DFT results

Crystal, Space group, Functional, Hole mass (in the ab plane) [m_e], Hole mass (along c) [m_e]
SmInSnBr6, P312, r2SCAN+rVV10, 0.93, 2.6